Q: What does transition-state theory on optB88-vdW//r2SCAN+rVV10 give for the reaction [C4H7O2]* + HfCp(NMe2)3 → NMe2* + [C4H7O2]Hf(C5H5)(NMe2)2 (HfCp(NMe2)3 = (cyclopentadienyl)tris(dimethylamido)hafnium) at a full inhibitor layer of butanoic acid (bound by nPrCOOH + OH* → C4H7O2* + H2O; 3.4 per nm²) on amorphous SiO2 with 4.1 OH/nm² (1.45 nm² surface unit cell, gas-phase pressure of 10 Pa) (remark: not checked against measurements; from a constrained structure, not a true saddle; one patch of a glass that a learned potential made; the slab has a lower form; with estimated vibrations)?
A: The log10 of the net rate per site in s⁻¹ at 150 °C, ignoring competing reactions is -18.1, the log10 of the net rate per site in s⁻¹ at 250 °C, ignoring competing reactions is -15.6 and the log10 of the net rate per site in s⁻¹ at 350 °C, ignoring competing reactions is -13.9.